Simulation summary

formula & symmetry & case & theory & result \\
\hline
indium metal (In) & Fm$\bar{3}$m, cubic & - & r2SCAN & density of states within about 0.2 eV of the Fermi level 0.434 states/eV per atom; mean Fermi velocity 15.21 10⁵ m/s; elastic constant C11 43.31 GPa; elastic constant C12 44.04 GPa; elastic constant C44 7.13 GPa \\
SnVS2Se2 & - & sheet & WC & density of states within about 0.2 eV of the Fermi level 0.374 states/eV per atom; spin polarisation near the Fermi level 30.91 %; largest spin moment on one atom 0.489 μB \\
BaFe$_{2}$PbO$_{6}$ & P4/mmm, tetragonal & -1.6% (001) biaxial strain & PBEsol & density of states within about 0.2 eV of the Fermi level 0.265 states/eV per atom; spin polarisation near the Fermi level -7.18 %; largest spin moment on one atom 2.793 μB; mean in-plane stress, positive in tension -4.405 GPa \\
CuIn$_{2}$Sn$_{2}$ & C2/c, monoclinic & - & PBE & density of states within about 0.2 eV of the Fermi level 0.400 states/eV per atom \\
ZrVSi$_{2}$ & Pmc2$_{1}$, orthorhombic & cell parameters taken from ZrTiSi$_{2}$ & WC & density of states within about 0.2 eV of the Fermi level 0.701 states/eV per atom \\
δ-tungsten mononitride & P$\bar{6}$m2, hexagonal & - & PBE & density of states within about 0.2 eV of the Fermi level 0.529 states/eV per atom; mean Fermi velocity 6.906 10⁵ m/s \\
γ-titanium monohydride & P4$_{2}$/mmc, tetragonal & external pressure of 5 GPa & LDA & density of states within about 0.2 eV of the Fermi level 0.574 states/eV per atom; mean Fermi velocity 2.615 10⁵ m/s \\
LiMgO$_{2}$ & P4/mmm, tetragonal & external pressure of 10 GPa & LDA & density of states within about 0.2 eV of the Fermi level 0.608 states/eV per atom; mean Fermi velocity 3.172 10⁵ m/s \\